BaCaHf2O6 in Fm-3m, on the lattice of BaSrHf2O6 by hybrid DFT (HSE06) → mean distance to the nearest neighbour 2.246 Å, mean distance from the Ca site to its 12 nearest neighbours 2.933 Å
ordered In2Se0.5S0.5 in Amm2, +0.5% biaxial strain in the (001) plane by MACE-MPA-0 (machine-learned potential) → volume 27.7 Å³/atom
IrRhPb4 in P4/mmm by DFT-LDA → density of states within about 0.2 eV of the Fermi level 0.466 states/eV per atom
AgAl3P2Se2 in P-4m2 by PET-OMat-S (machine-learned potential) → bulk modulus 64 GPa
PtAg3Cu4 in Pmm2, +1.5% biaxial strain in the (100) plane by vdW-DF-C09 → density of states within about 0.2 eV of the Fermi level 0.241 states/eV per atom
ZrCoNi6 in P4/mmm by DFT (r2SCAN) → lattice constant a 5.123 Å, lattice constant c 3.592 Å, density 8.848 g/cm³, mean distance to the nearest neighbour 2.486 Å
AgInZnSiTe4 in I-4 by DFT (PBEsol) → density 5.317 g/cm³, mean distance to the nearest neighbour 2.698 Å, lattice constant a 6.452 Å, lattice constant c 12.40 Å, mean distance from the In site to its 4 nearest neighbours 2.816 Å
LaH2I in R-3m by DFT-LDA (remark: doubtful: it includes the strain energy of another functional's geometry) → formation energy -1.19 eV/atom
PtNiCu3Al5 in Cm by PET-OMat-S (machine-learned potential) → bulk modulus 127 GPa
NaLiZnO2 in P3m1, -2.4% uniaxial strain along [0001] by HSEsol → electron effective mass 0.32 m_e
Y3Sc3P2As3Sb in Cm by DFT (PBEsol) → density of states within about 0.4 eV of the Fermi level 0.159 states/eV per atom
Sr3Ru2FeO9 in Cmcm by DFT (r2SCAN) → magnetic moment 0.53 μB/atom